* Ca2PtRh3 [No. 166], pressure: 7.5 GPa: MS2 calculated band gap 0.00 eV
* MnPdNi [C2/m], at 2.5 GPa: DFT-PBEsol calculated band gap 0.00 eV
* KGeP [P63mc]: evGW0@r²SCAN calculated band gap 1.67 eV
* Mo3Nb3W2 [No. 71], (001) plane strained biaxially by +2%, remaining dimensions unchanged: DFT-r2SCAN calculated band gap 0.00 eV